Computed values

At the r²SCAN level, WCo3Ni4 in I4/mmm shows a field gradient Vzz (W) of -1.80 ×10²¹ V/m², a field gradient's asymmetry (W) of 0.00, a field gradient Vzz (Ni) of -1.87 ×10²¹ V/m², a field gradient's asymmetry (Ni) of 0.34, a quadrupole coupling size (Ni) of 7.31 MHz and a highest NQR line (Ni) of 3.73 MHz.

According to r2SCAN+rVV10, Ba3Ce2PaP6 in C2/m has a states at the Fermi level of 0.89 per eV per atom.

At the r²SCAN level, Ba4TbPd3O12 in C2/m shows a volume of 14.8 Å³ per atom.

At the r²SCAN level, TaNb6Ir in Pm-3 shows an electrons per atom (filled shells, Ta 5d) of 3.9, a band centre from the Fermi level (filled shells, Ta 5d) of -1.84 eV, an electrons per atom (filled shells, Nb 4d) of 4.2, a band centre from the Fermi level (filled shells, Nb 4d) of -2.05 eV, an electrons per atom (filled shells, Ir 5d) of 7.7 and a band centre from the Fermi level (filled shells, Ir 5d) of -3.26 eV.

According to r²SCAN, SrPt4Si4 in I422 has an absorption of a small sphere in water (400 to 700 nm) of 8.1 μm²/μm³ and an absorption of a small sphere in water (700 to 1350 nm) of 5.5 μm²/μm³.

At the r2SCAN+rVV10 level, Cs2RhBr2Cl4 in I4/mmm shows a formation energy of -1.45 eV per atom.

At the r2SCAN+rVV10 shifted to the HSE06 gap level, Cs3LaSm2S6 in C2/m shows a refractive index at long wavelengths of 2.17, an electronic permittivity of 4.69, a refractive index at 589 nm of 2.27, a birefringence at long wavelengths of 0.072, a birefringence at 589 nm of 0.091 and a Abbe number of 14.

At the r2SCAN+U level, FeNbO3F in P2_1/m shows a Neel temperature of 13 K, a mean field temperature of 20 K, a Curie Weiss temperature of 7.0 K, a magnon bandwidth of 3.6 meV, a fastest magnon speed of 0.71 km/s and a slowest magnon speed of 0.37 km/s.

According to r²SCAN, Zr2Co3Sn in P63/mmc has a quadrupole coupling size (Co) of 30.7 MHz, a highest NQR line (Co) of 6.58 MHz, a field gradient Vzz (Sn) of 0.73 ×10²¹ V/m² and a field gradient's asymmetry (Sn) of 0.00.

At the r²SCAN level, CeMnSi2 in Cmcm shows a formation energy of -0.65 eV per atom.

According to r²SCAN, RbCoC4O4 in C2/c has a quadrupole coupling size (Co) of 8.49 MHz and a highest NQR line (Co) of 1.76 MHz.

At the r2SCAN+U level, CsUCl6 in R-3m shows a formation energy of -2.03 eV per atom.

According to r²SCAN, Zr2PdBe2 in P4/mbm has a nearest neighbours (Be–Be) of 2.23 Å, a nearest neighbours (Pd–Be) of 2.55 Å and a nearest neighbours (Zr–Be) of 2.63 Å.

According to r2SCAN+U, CaFeSbO5 in C2/c (remark: elastically unstable) has an elastic constant (C46) of 56.7 GPa.

According to r2SCAN+rVV10, BaSnS2 in Pmn21 has an energy above hull of 106 meV/atom, a cohesive energy of 4.39 eV/atom, a density of 4.67 g/cm³ and a formation energy with spin-orbit coupling of -1.420 eV/atom. When BaSnS2 (monoclinic, P21/c) is measured, the density is 4.6298 g/cm³ (X-ray density).

At the r²SCAN level, Mg2Ni2Ga in C2/c shows a mean Bader charge (Mg) of 1.56 e, a mean Bader charge (Ni) of -1.32 e and a mean Bader charge (Ga) of -0.49 e.

According to r2SCAN+rVV10, Cm2SeCl4 in C2/c has a formation energy of -2.48 eV per atom.

At the r²SCAN level, Ba2MgPt2 in Immm shows a bulk modulus of 42 GPa.

At the r²SCAN level, ScPtCu in Cmcm shows an electrons per atom (filled shells, Sc 3d) of 1.8, a band centre from the Fermi level (filled shells, Sc 3d) of -2.86 eV, an electrons per atom (filled shells, Pt 5d) of 9.1, a band centre from the Fermi level (filled shells, Pt 5d) of -3.63 eV, an electrons per atom (filled shells, Cu 3d) of 9.8 and a band centre from the Fermi level (filled shells, Cu 3d) of -2.67 eV.

At the r2SCAN+rVV10 shifted to the HSE06 gap level, Cs3TaS4 in Pnma shows a refractive index at long wavelengths of 1.99, an electronic permittivity of 3.96, a refractive index at 589 nm of 2.07, a birefringence at long wavelengths of 0.012, a birefringence at 589 nm of 0.014 and a Abbe number of 16.

At the r²SCAN level, CrNpOSe2 in C2/m shows a sizes of spin moments (with spin-orbit coupling, Np) of 3.16 μB and a net spin moment (with spin-orbit coupling) of 6.87 μB per formula unit.

At the HSE level, Cs2TaI2Br4 in I4/mmm shows a calculated least direct gap of 1.03 eV.

At the HSE level, Al3H7S in P3m1 shows a calculated band gap of 4.75 eV.

At the r²SCAN level, MgTa4Rh5 in P4/mmm shows a states at the Fermi level per eV per atom of its element (Ta 5d) of 1.10 and a states at the Fermi level per eV per atom of its element (Rh 4d) of 0.47.

According to r2SCAN + spin-orbit coupling, C16H14Cl2O3 in P2_1 has a r2SCAN gap with the coupling of 2.64 eV.

At the r2SCAN+rVV10 shifted to the HSE06 gap level, C9H20N2O4 in P2_1 shows an onset of direct absorption at 1 per μm of 6.91 eV, a calculated onset above band gap of 0.16 eV, an onset of direct absorption at 10 per μm of 7.59 eV, a direct absorption at 589 nm of 0.00 per μm and an efficiency of an ideal solar cell 0.5 μm thick by direct absorption of 0.0 %.

At the r²SCAN level, FrAu in Pm-3m shows an energy above hull of 8 meV/atom, a density of 8.52 g/cm³ and a formation energy with spin-orbit coupling of -0.258 eV/atom.

According to r²SCAN, Zr8CuAl2 in P4/mmm has a mean Bader charge (Zr) of 0.52 e, a mean Bader charge (Cu) of -1.82 e and a mean Bader charge (Al) of -1.15 e.

According to r²SCAN, YCu2Sn2 in C2/m has a field gradient Vzz (Sn) of 15.3 ×10²¹ V/m² and a field gradient's asymmetry (Sn) of 0.84.

According to r²SCAN, FeCo7Ni4 in P-1 has a volume of 10.9 Å³ per atom.

According to r²SCAN, Mg2AgIn in Pmm2 has a mean Bader charge (Mg) of 1.51 e, a mean Bader charge (Ag) of -1.50 e and a mean Bader charge (In) of -1.51 e.

According to HSE, ScGa2Cl5 in C2/c has a calculated least direct gap of 3.34 eV and a calculated band gap with spin-orbit coupling of 3.30 eV.